DFT results

Calculations on H trapped at a vacancy of C in VC (space group Fm-3m) with r²SCAN (remark: not checked against measurements; run without spin, though r2SCAN would give the crystal moments) yield a log10 of the vacancies per host atom needed to trap half of the H (100 °C) of -25.5, a log10 of the vacancies per host atom needed to trap half of the H (400 °C) of -14.1 and a log10 of the vacancies per host atom needed to trap half of the H (800 °C) of -8.8.